DFT results

Mg3In2S6 in R3, temperature: 300, mass of: In, mass: 69.7 by Boltzmann equation in PET-MAD, on a structure that the potential relaxed and DFT didn't, with In's mass set to 69.7 -> off-diagonal share of the phonon thermal conductivity at 300 K (BTE, machine-learned force field, mass of one atomic species changed) 2.24 %, 4ph share of the total scattering rate of heat-carrying phonons at 300 K (phonon BTE with an ML potential, mass substitution on one element) 8.2 %, phonon mean free path at 50% cumulative lattice thermal conductivity at 300 K (BTE, machine-learning potential, one element's mass changed) 80.4 nm, κ_lat(300 K) along the a axis from the BTE with MLIP force constants and mass substitution on one element 5.65 W/m·K, lattice thermal conductivity along the b axis at 300 K from the Boltzmann transport equation using a machine-learning potential with the atomic mass of one element changed 5.65 W/m·K, κ_lat,c (300 K, BTE, ML potential, mass substitution on one element) 6.66 W/m·K
cubic ordered In1.5Ga0.5O3 in Ia-3, temperature: 300, mass of: Ga, mass: 50.9 by Boltzmann equation in PET-MAD, on a structure that the potential relaxed and DFT didn't, with Ga's mass set to 50.9 -> off-diagonal share of the phonon thermal conductivity at 300 K (BTE, machine-learned force field, mass of one atomic species changed) 12.73 %, 4ph share of the total scattering rate of heat-carrying phonons at 300 K (phonon BTE with an ML potential, mass substitution on one element) 3.0 %, phonon mean free path at 50% cumulative lattice thermal conductivity at 300 K (BTE, machine-learning potential, one element's mass changed) 69.2 nm, κ_lat(300 K) along the a axis from the BTE with MLIP force constants and mass substitution on one element 7.42 W/m·K, lattice thermal conductivity along the b axis at 300 K from the Boltzmann transport equation using a machine-learning potential with the atomic mass of one element changed 7.42 W/m·K, κ_lat,c (300 K, BTE, ML potential, mass substitution on one element) 7.42 W/m·K
tetragonal O6PtSn2 in P42/mnm, temperature: 300, mass of: Pt, mass: 96.0 by Boltzmann equation in PET-MAD, on a structure that the potential relaxed and DFT didn't, with Pt's mass set to 96 -> off-diagonal share of the phonon thermal conductivity at 300 K (BTE, machine-learned force field, mass of one atomic species changed) 1.84 %, 4ph share of the total scattering rate of heat-carrying phonons at 300 K (phonon BTE with an ML potential, mass substitution on one element) 9.3 %, phonon mean free path at 50% cumulative lattice thermal conductivity at 300 K (BTE, machine-learning potential, one element's mass changed) 55.7 nm, κ_lat(300 K) along the a axis from the BTE with MLIP force constants and mass substitution on one element 22.65 W/m·K, lattice thermal conductivity along the b axis at 300 K from the Boltzmann transport equation using a machine-learning potential with the atomic mass of one element changed 22.65 W/m·K, κ_lat,c (300 K, BTE, ML potential, mass substitution on one element) 23.34 W/m·K
monoclinic MgO4Sc2 in C2/m, temperature: 300, mass of: Mg, mass: 50.9 by Boltzmann equation in PET-MAD, on a structure that the potential relaxed and DFT didn't, with Mg's mass set to 50.9 -> off-diagonal share of the phonon thermal conductivity at 300 K (BTE, machine-learned force field, mass of one atomic species changed) 3.79 %, 4ph share of the total scattering rate of heat-carrying phonons at 300 K (phonon BTE with an ML potential, mass substitution on one element) 5.1 %, phonon mean free path at 50% cumulative lattice thermal conductivity at 300 K (BTE, machine-learning potential, one element's mass changed) 18.0 nm, κ_lat(300 K) along the a axis from the BTE with MLIP force constants and mass substitution on one element 8.47 W/m·K, lattice thermal conductivity along the b axis at 300 K from the Boltzmann transport equation using a machine-learning potential with the atomic mass of one element changed 12.64 W/m·K, κ_lat,c (300 K, BTE, ML potential, mass substitution on one element) 11.96 W/m·K